## amorphous InGaZnO4, O atom (bonded to 1 In and 2 Ga; 3.85 Å from the defect) at an O vacancy (charge 0; the missing O was bonded to 1 In, 1 Ga and 2 Zn; nearest metals In at 1.7 Å, Ga at 1.7 Å, Zn at 2.4 Å, Zn at 2.8 Å and In at 3.6 Å)
r2SCAN results
remark: not checked against measurements; a learned potential made the glass; with the core hole its sign may differ
O 1s binding energy shift in the initial-state approximation, relative to the O mean in the pristine film: 0.02 eV
initial-state ΔBE(O 1s) vs. the same atom without the defect: -0.06 eV